We ran DFT-PBEsol on Co4Al3Ge [Pmmm] (-3% uniaxial strain along [001]) and found that its net spin moment is 0.00 μB/atom.
When CrNiGe [P6_3/mmc] is calculated with DFT-PBEsol (remark: not the ground state), the net spin moment is 0.62 μB/atom.
When CrInTe4 [P2/m] (uniaxial strain ε = -1.5% along [010]) is calculated with DFT-HSE06, the net spin moment is 0.00 μB/atom.
We ran DFT (LDA) on MnFe8Ni3 [Pmmm] and found that its net spin moment is 1.97 μB/atom.
We ran DFT-r2SCAN on MnW5 [Cmmm] (ferromagnetic (010) planes stacked antiferromagnetically) and found that its net spin moment is 0.00 μB/atom.
We ran DFT-r2SCAN on Gd2MoO2 [I4/mmm] and found that its net spin moment is 3.60 μB/atom.
We ran DFT (LDA) on CrPd2Ag [P4/mmm] (P = 16 GPa) and found that its net spin moment is 0.82 μB/atom.
We ran DFT-r2SCAN on Fe3Pd5 [P4/mmm] (-0.8% uniaxial strain along [100]) and found that its net spin moment is 1.39 μB/atom.
When Ba2CoB2O6 [R-3m] is calculated with PBEsol+SOC, the net spin moment is 0.27 μB/atom.
We ran TASK on Mg2GdLi [I4/mmm] and found that its net spin moment is 0.00 μB/atom.
We ran HISS on Ti2TaV3C4 [P-3m1] (at 4 GPa) (remark: doubtful: the cell isn't fully relaxed) and found that its net spin moment is 0.30 μB/atom.
When VSn4Te10 [P-3m1] (uniaxial strain ε = -2% along [11-20]) is calculated with rVV10, the net spin moment is 0.12 μB/atom.
When LaFeCo [Imma] (same cell size and shape as ScFeCo) is calculated with DFT-r2SCAN, the net spin moment is 0.82 μB/atom.
We ran DFT-PBEsol on NaCl-type erbium phosphide (+3.6% biaxial strain in (110), no Poisson relaxation) (remark: not the ground state) and found that its net spin moment is 1.39 μB/atom.
We ran r2SCAN+D3(BJ) on MnPtO4 [C2/m] and found that its net spin moment is 0.50 μB/atom.
We ran DFT-HSE06 on β-Mn2V2O7 [C2/m] (-1.6% biaxial strain in the (001) plane) and found that its net spin moment is 0.91 μB/atom.